Formula  Symmetry  System  Method  Remark  Result
alpha-aluminium fluoride  -  As at the F position (AsF)  r2SCAN with HSE06 band edges  such peaks were too low in GaN  PL peak position for radiative hole capture by the 0 charge state 3.97 eV
cubic copper(I) oxide  Pn-3m, no. 224  B at the O position (BO)  r2SCAN with HSE06 band edges  such peaks were too low in GaN  photoluminescence peak energy for radiative recombination of a conduction-band electron with the defect in charge state +1 0.74 eV
orthorhombic disilicon dinitride oxide  Cmc2₁, no. 36  Cu at the Si position (CuSi)  r2SCAN with HSE06 band edges  such peaks were too low in GaN; this method missed its lab check on levels  photoluminescence peak energy for radiative recombination of a conduction-band electron with the defect in charge state -1 2.82 eV
3R-molybdenum disulphide  R3m, no. 160  Ta at an interstitial site (Taᵢ)  r2SCAN+rVV10 with HSE06 band edges  a lower state may be missing; a charge may not be stable; such peaks were too low in GaN  photoluminescence peak energy for radiative recombination of a conduction-band electron with the defect in charge state +2 0.73 eV